{"compound": "Sb substituting for one Co atom at a depth of 2.1 Å in Al/Co-terminated CoAl(110)", "method": "BEEF-vdW on rescaled rev-vdW-DF2 geometries", "remark": "the same calculation in rev-vdW-DF2 missed its lab check on pure metals; metastable, as a structure with a displaced host atom lies over 1 eV lower", "incorporation energy of Sb in place of Co (Sb supplied by gaseous SbH3 minus 3/2 H2, removed atom added to the ferromagnetic Co crystal) [eV]": 1.83, "segregation energy relative to the equivalent site 4.1 Å below the surface (negative if this site is favored) [eV]": -1.34}